With HSEsol, we obtain for Si2Ge3C [Imm2] (strained +0.75% in shear between [010] and [100]) a strain energy Es of 0.177 meV atom⁻¹ and a shearing stress of 0.431 GPa. Calculations on Mg3Hf2TiIr3Al3 [Imm2] (ε_biax = +1.5% in the (001) plane, all other strains zero) with MACE-MPA-0 (machine-learned potential) yield a strain energy Es of 7.393 meV atom⁻¹ and an average in-plane normal stress (+ tensile, − compressive) of 4.714 GPa. Calculations on Hf3Pt2Au [P4/mmm] with revTPSS yield a density of states within about 0.2 eV of the Fermi energy of 0.842 states/eV per atom. Calculations on Pb5ZnSe2Te4 [P3m1] with vdW-DF-C09 yield a formation energy per atom of -0.18 eV/atom. Calculations on TiIrSi2 [Pmc21] with HSE06 yield a calculated band gap Eg of 0.00 eV. With r²SCAN, we obtain for YNiInSi2 [I-4m2] a lowest optical phonon frequency at Γ (imaginary shown as negative) of 85.00 cm^-1. With MS2, we obtain for Li2ZnSiSe4 [I-4] a calculated band gap Eg of 3.31 eV. Calculations on FeRh2In [P4/mmm] with HSE06 (remark: without LO-TO splitting) yield a top zone-centre optical mode of 259 cm^-1. Calculations on Fr2WOCl5 [I4mm] (+1% biaxial strain in the (001) plane) with r²SCAN (remark: doubtful: the average over energy may be far from the value at the Fermi level itself, and can even change the other way) yield a density of states within about 0.2 eV of the Fermi energy of 0.531 states/eV per atom. With BEEF-vdW, we obtain for NaAuF6 [R-3] a calculated lowest direct bandgap of 2.054 eV. Calculations on Ba3Be3As2PH3 [R3] with r²SCAN yield an electron band mass of 0.82 m0. With PBEsol, we obtain for HfSi3CGe3 [R3m] a density of states within about 0.2 eV of the Fermi energy of 0.146 states/eV per atom, a VRH shear modulus G of 39.66 GPa, a modulus of elasticity (Hill average) of 104.7 GPa, an elastic stiffness constant C11 of 171.1 GPa, an elastic stiffness constant C12 of 66.97 GPa and an elastic stiffness constant C13 of 59.99 GPa. Calculations on ordered Nb3Al0.5Ga0.5 [Pm-3] with HSE03 yield a calculated band gap Eg of 0.00 eV. With evGW@r2SCAN, we obtain for Rb2PdCl2FBr [Amm2] a calculated band gap Eg of 5.46 eV. With PBEsol, we obtain for MgZrIn6 [P4/mmm] (remark: without LO-TO splitting) a top zone-centre optical mode of 182 cm^-1. With MACE-MPA-0 (machine-learned potential), we obtain for ordered Si0.5Sn0.5 [P63mc] (ε_biax = -1.5% in the (0001) plane, all other strains zero) a lowest optical phonon frequency at Γ (imaginary shown as negative) of 34.62 cm^-1.